Calculated properties

- Ir(111), with a quarter layer of O in fcc hollows (2×2), S atom (bonded to C, and to Ir of the surface) of intact adsorbed COS, coverage 0.98 per nm²: PBEsol ΔSCF on r2SCAN+rVV10 geometries (remark: its lab check passed, but had no case like this; at best metastable, as a reacted form is lower) core-level S 2p3/2 binding energy (from the Fermi level, calibrated to one measured line) 161.38 eV
- bare Rh(111) slab, S atom (bonded to 3 Rh of the surface) of reacted H2S (split into S (on Rh) and 2 × H (on Rh)), 1.01 nm⁻² coverage: r2SCAN ΔSCF on r2SCAN+rVV10 geometries (remark: other products may be lower) core-level S 2p3/2 binding energy (from the Fermi level, calibrated to one measured line) 161.64 eV
- amorphous SiO$_2$ with 4.1 OH groups/nm², S atom (in a molecule with no bond to the surface; bonded to 3 O and C) of intact adsorbed MeSO3H, 0.69 nm⁻² coverage: HSE06 ΔSCF on r2SCAN+rVV10 geometries (remark: its lab check passed, but had no case like this; one small patch, and a learned potential made the glass; the surface is metastable, as it has a lower form) core-level S 2p3/2 binding energy (from the vacuum level of the adsorbate-free surface, calibrated to one measured line) 174.50 eV
- bare Mo(110) slab, S atom (in C4H9S; bonded to C, and to 3 Mo of the surface) of reacted BuSH (split into C4H9S (on Mo) and H (on Mo)), 0.89 nm⁻² coverage: r2SCAN ΔSCF on r2SCAN+rVV10 geometries (remark: its lab check passed, but had no case like this; other products may be lower) core-level S 2p3/2 binding energy (from the Fermi level, calibrated to one measured line) 162.71 eV
- bare RuAl(110), S atom (bonded to 2 O, and to 2 Ru of the surface) of intact adsorbed SO2, coverage 1.00 per nm²: PBEsol ΔSCF on r2SCAN+rVV10 geometries (remark: its lab check passed, but had no case like this) core-level S 2p3/2 binding energy (from the Fermi level, calibrated to one measured line) 164.90 eV
- clean TiN(100), S atom (bonded to H and C, and to Ti of the surface) of intact adsorbed MeSH, 0.86 nm⁻² coverage: r2SCAN ΔSCF on r2SCAN+rVV10 geometries (remark: its lab check passed, but had no case like this) core-level S 2p3/2 binding energy (from the Fermi level, calibrated to one measured line) 164.39 eV
- nitrided SiO2 on Si(001), added S atom (bonded to 2 Si at 2.10 Å with an angle of 108°; 2.1 Å into the amorphous SiO2 from the interface) at an N dangling bond (backed by two Si) with S in place of the N (charge 0; 2.1 Å into the amorphous SiO2 from the interface) in a stack: PBEsol ΔSCF on HSE06 geometries (remark: atoms' shifts narrowly missed their lab check; one small model of the interface) core-level S 2p3/2 binding energy (from the valence band maximum of Si, calibrated to one measured line) 162.36 eV
- bare Ru(0001) slab, S atom (in C6H5S; bonded to C, and to 2 Ru of the surface) of reacted PhSH (split into C6H5S (on Ru) and H (on Ru)), 0.99 nm⁻² coverage: PBEsol ΔSCF on r2SCAN+rVV10 geometries (remark: its lab check passed, but had no case like this; other products may be lower) core-level S 2p3/2 binding energy (from the Fermi level, calibrated to one measured line) 162.53 eV
- Si(100)-(2×1):H with H–Si–Si–H dimers, S atom (in F4S, which has no bond to the surface; bonded to 4 F) of reacted SF6 (split into F4S (with no bond to the surface) and 2 × F (on Si)), 0.85 nm⁻² coverage: PBEsol ΔSCF on r2SCAN+rVV10 geometries (remark: its lab check passed, but had no case like this; other products may be lower; less sure, as electrons probably drifted into a level that the hole pulls down; a charge-transfer final state, so the main line may lie higher) core-level S 2p3/2 binding energy (from the vacuum level of the adsorbate-free surface, calibrated to one measured line) 173.69 eV
- gaseous diethyl sulfide (Et2S), S atom (bonded to 2 C), isolated molecule: HSE06 ΔSCF on r2SCAN+rVV10 geometries core-level S 2p3/2 binding energy (from the vacuum level, calibrated to one measured line) 168.48 eV, core-level S 2p3/2 binding-energy shift (relative to S bonded to 2 H in gaseous H2S) -1.72 eV
- hydroxylated monoclinic HfO$_2$ ($\bar{1}$11) facet with 2.3 terminal OH and 2.3 μ-OH groups per nm², S atom (bonded to H and C, and to Hf of the surface; donating an H bond to O) of intact adsorbed BuSH, 0.76 nm⁻² coverage: r2SCAN ΔSCF on r2SCAN+rVV10 geometries (remark: its lab check passed, but had no case like this) core-level S 2p3/2 binding energy (from the vacuum level of the adsorbate-free surface, calibrated to one measured line) 168.23 eV
- amorphous Al$_2$O$_3$ with 7.2 OH groups/nm², S atom (bonded to 3 O and C) of intact adsorbed MeSO3H, 0.90 nm⁻² coverage: HSE06 ΔSCF on r2SCAN+rVV10 geometries (remark: its lab check passed, but had no case like this; one small patch, and a learned potential made the glass; the surface is metastable, as it has a lower form; at best metastable, as a reacted form is lower) core-level S 2p3/2 binding energy (from the vacuum level of the adsorbate-free surface, calibrated to one measured line) 174.57 eV
- zinc-blende ZnS(110), with one H2S for each top Zn, a third of them split into SH and H, surface S atom (bonded to Zn, and to Mo of the adsorbate; accepting 2 H bonds from S; 0.2 Å below the adsorbate-free surface's top heavy atom) beside the adsorbed product of the step S-H* + MoO2Cl2 → S-MoO2Cl* + HCl, 0.82 nm⁻² coverage: r2SCAN ΔSCF on r2SCAN+rVV10 geometries (remark: its lab check passed, but had no case like this; the surface is metastable, as it has a lower form; the product may have lower forms) core-level S 2p3/2 binding energy (from the vacuum level of the adsorbate-free surface, calibrated to one measured line) 166.64 eV, core-level S 2p3/2 binding-energy shift (relative to the substrate's own line) 0.27 eV, initial-state part of the S 2p3/2 shift (relative to the substrate's own line) 0.04 eV, final-state (screening) part of the S 2p3/2 shift (relative to the substrate's own line) 0.23 eV
- clean Si-Co-Si trilayer-terminated CoSi$_2$(111), S atom (bonded to H and C, and to Co of the surface) of intact adsorbed MeSH, 0.91 nm⁻² coverage: PBEsol ΔSCF on r2SCAN+rVV10 geometries (remark: its lab check passed, but had no case like this) core-level S 2p3/2 binding energy (from the Fermi level, calibrated to one measured line) 163.69 eV
- clean AlN(10$\bar{1}$0), S atom (in SH; bonded to H, and to Al of the surface) of reacted H2S (split into SH (on Al) and H (on N)), 1.08 nm⁻² coverage: r2SCAN ΔSCF on r2SCAN+rVV10 geometries (remark: its lab check passed, but had no case like this; other products may be lower) core-level S 2p3/2 binding energy (from the vacuum level of the adsorbate-free surface, calibrated to one measured line) 166.68 eV
- bare Cu(111) slab, S atom (in OS; bonded to O, and to 2 Cu of the surface) of reacted SOCl2 (split into OS (on Cu) and 2 × Cl (on Cu)), 1.14 nm⁻² coverage: RPBE ΔSCF on r2SCAN+rVV10 geometries (remark: other products may be lower) core-level S 2p3/2 binding energy (from the Fermi level, calibrated to one measured line) 162.29 eV